Calculated properties

Mo2 W1 (P3̄m1), +1.2% in-plane biaxial strain, (0001)-oriented (pseudocubic {111}) by PBEsol => density of electronic states g(E) within roughly 0.4 eV on either side of the Fermi level 0.609 states/eV per atom
Mo1 Nb1 S8 W2 (P6̄m2), P at the S position (P(S)) (site 1 of 4), 1-in-24 replacement by PBE+D3(BJ) (remark: doubtful) => density of electronic states g(E) within roughly 0.4 eV on either side of the Fermi level 0.264 states/eV per atom
C2 Si1 Ta1 (P3m1), neutral Ta-on-Si antisite defect (Ta(Si)) (site 1 of 3), 36-atom simulation cell by LDA => density of electronic states g(E) within roughly 0.4 eV on either side of the Fermi level 0.363 states/eV per atom
P3 Ru3 Sc1 Zr2 (Amm2) by rSCAN => density of electronic states g(E) within roughly 0.4 eV on either side of the Fermi level 0.483 states/eV per atom
molybdenum mononitride (MoN) (P3m1), neutral O interstitial (Oᵢ), 36-atom simulation cell by r2SCAN+rVV10 => density of electronic states g(E) within roughly 0.4 eV on either side of the Fermi level 0.423 states/eV per atom
N3 Ti1 Zr2 (P3̄m1) by TPSS => density of electronic states g(E) within roughly 0.4 eV on either side of the Fermi level 0.345 states/eV per atom
As1 Si1 Ta1 (P4/nmm), +1% biaxial strain in the (001) plane by PBE => density of electronic states g(E) within roughly 0.4 eV on either side of the Fermi level 0.244 states/eV per atom
Al9 Ba1 Fe2 (P6/mmm), neutral Al self-interstitial (Alᵢ), 24-atom simulation cell by PBEsol => density of electronic states g(E) within roughly 0.4 eV on either side of the Fermi level 0.436 states/eV per atom
ruthenia (RuO₂) (Pa3̄) by PBE => density of electronic states g(E) within roughly 0.4 eV on either side of the Fermi level 0.491 states/eV per atom
ZrTaSnSe4S2, sheet by PBEsol => density of electronic states g(E) within roughly 0.4 eV on either side of the Fermi level 0.275 states/eV per atom
Cu6 Pt1 Rh1 (P6̄m2), neutral Pt-on-Cu antisite defect (Pt(Cu)) (site 1 of 2), 24-atom simulation cell by PBEsol => density of electronic states g(E) within roughly 0.4 eV on either side of the Fermi level 0.664 states/eV per atom
yttrium dialuminide (YAl₂) (Fd3̄m) by r²SCAN => density of electronic states g(E) within roughly 0.4 eV on either side of the Fermi level 0.468 states/eV per atom